First-principles data

According to r²SCAN+rVV10, the (001) surface of Mg2AuGaSe4 (I-42m) (ending in half a plane of Mg over 2 Se) has an outward displacement of the outermost Mg atoms relative to the slab centre of -2.20 Å. According to r2SCAN meta-GGA, Eu1 Pd1 Tl2 (010) (Cmcm, #63) (Eu-terminated, with 2 Tl beneath) has an outward displacement of the outermost Eu atoms relative to the slab centre of -0.32 Å. According to r2SCAN meta-GGA, Bi3 Ir1 O7 (110) (Cmcm, #63) (terminated by a half-occupied layer of Bi, with Bi beneath) has an outward displacement of the outermost Bi atoms relative to the slab centre of -0.36 Å. According to r2SCAN meta-GGA, Au1 Lu1 Si1 (0001) (P-6m2, #187) (terminated by a half-occupied layer of Lu, with Au beneath) has an outward displacement of the outermost Lu atoms relative to the slab centre of -0.25 Å. At the r2SCAN meta-GGA level, Ba1 F6 Ir1 (11-20) (R-3, #148) (F-terminated, with F, F and BaIr beneath) shows an outward displacement of the outermost F atoms relative to the slab centre of 0.00 Å. According to r2SCAN meta-GGA, C4 N4 Ni1 Zn1 (111) (P4_2/mcm, #132) (terminated by a half-occupied layer of Ni, with ZnCN beneath) has an outward displacement of the outermost Ni atoms relative to the slab centre of -0.64 Å. According to r²SCAN+rVV10, antifluorite K2Te (110) (K2Te-terminated, with K2Te beneath) has an outward displacement of the outermost Te atoms relative to the slab centre of -0.11 Å and an outward displacement of the outermost K atoms relative to the slab centre of -0.04 Å. According to r2SCAN meta-GGA, Cu2 Rh1 (10-10) (P-3m1, #164) (terminated by a half-occupied layer of Rh, with Cu beneath) has an outward displacement of the outermost Rh atoms relative to the slab centre of -0.14 Å.